DFT results

crystal & case & method & result \\
\hline
an isolated pair of neutral Cl and Lu atoms & lowest electronic state found & scalar-relativistic r²SCAN & gap from the lowest to the next electron configuration found with the atoms 1.4 Å apart 0.79 eV \\
an isolated pair of neutral P and Co atoms & lowest electronic state found & scalar-relativistic r²SCAN & gap from the lowest to the next electron configuration found with the atoms 0.35 Å apart 0.09 eV; gap from the lowest to the next electron configuration found with the atoms 0.5 Å apart 0.65 eV; gap from the lowest to the next electron configuration found with the atoms 0.6 Å apart 0.65 eV; gap from the lowest to the next electron configuration found with the atoms 0.7 Å apart 0.31 eV; gap from the lowest to the next electron configuration found with the atoms 1 Å apart 0.61 eV; gap from the lowest to the next electron configuration found with the atoms 1.1 Å apart 0.20 eV \\
isolated neutral Ar–Os diatomic system & lowest of the calculated electronic states & scalar-relativistic r²SCAN & gap from the lowest to the next electron configuration found with the atoms 2.2 Å apart 0.23 eV; gap from the lowest to the next electron configuration found with the atoms 2.4 Å apart 0.21 eV; gap from the lowest to the next electron configuration found with the atoms 2.6 Å apart 0.20 eV; gap from the lowest to the next electron configuration found with the atoms 2.8 Å apart 0.20 eV; gap from the lowest to the next electron configuration found with the atoms 3 Å apart 0.17 eV; gap from the lowest to the next electron configuration found with the atoms 3.25 Å apart 0.09 eV \\
isolated neutral Ar–W diatomic system & lowest of the calculated electronic states & scalar-relativistic r²SCAN & gap from the lowest to the next electron configuration found with the atoms 3 Å apart 0.75 eV; gap from the lowest to the next electron configuration found with the atoms 3.25 Å apart 0.72 eV \\